compound & method & d$_{reactant}$(Mn-Cl), leaving ligand [Å] & total Wiberg-Mayer bond index to the leaving ligand & relaxed force constant of the breaking bond [N/m] & Σq_Bader over the atoms of the leaving ligand, reactant state [e] & vertical electronic dissociation energy (unrelaxed fragments) [kJ/mol] \\
\hline
the gas-phase reaction MnCl2 → MnCl + Cl & PBE0-D3(BJ) & 2.174 & 0.61 & 227 & -0.67 & 443 \\